Simulation summary

A sheet of WMoS2Se2 (space group Pmc21) (2 layers) was studied in r2SCAN+D3(BJ), where its ionization potential equals 5.36 eV.
Within r2SCAN+D3(BJ), the (001) surface of KAs (space group P212121) (17.3 Å film) is found to have an ionization potential of 1.96 eV.